First-principles data

Calculations on the reaction Co* + NMe3(g) → Co(NMe3)* at the added Co atom (originally bonded to 4 Cl) on (10-14) surface of CoCl2 with one extra CoCl2 unit (cell area 1.49 nm²) with rev-vdW-DF2//r²SCAN+rVV10 (remark: not checked against measurements) yield an energy change on ligand uptake of -1.88 eV.